Simulation summary

Q: What does r²SCAN+rVV10 give for RbKHfTe₃ (space group P2₁/m)?
A: The mean Bader basin volume (Rb) is 30.0 Å³, the mean Bader basin volume (K) is 22.2 Å³, the mean Bader basin volume (Hf) is 15.6 Å³ and the mean Bader basin volume (Te) is 48.5 Å³.

Task: estimate the r²SCAN+rVV10 result for C6H7ClO3 (space group Pnma).
Answer: electron density of states mass 7.9 m_e, effective density of conduction states at 300 K 5.6e+20 per cm³, distance to the next conduction band 0.00 eV, hole mass 11 m_e, hole density of states mass 13 m_e and effective density of valence states at 300 K 1.1e+21 per cm³